{"compound": "CoAg", "space_group": "Cmmm", "method": "revTPSS", "remark": "doubtful: it includes the strain energy of another functional's geometry", "formation energy [eV/atom]": 0.48}